DFT results

We ran MACE-MPA-0 (machine-learned potential) on BaSnS₃ [#12] and found that its mean atomic volume is 29.7 A^3/atom.

We ran r2SCAN+rVV10 on Y₄ScAg₅ [#123] and found that its mean atomic volume is 22.7 A^3/atom.

When Mg4IrPtAl2 [P-6m2] is calculated with r2SCAN, the mean atomic volume is 17.6 A^3/atom.

We ran PBEsol on V₄TiNbGa₄ [#83] and found that its mean atomic volume is 14.5 A^3/atom.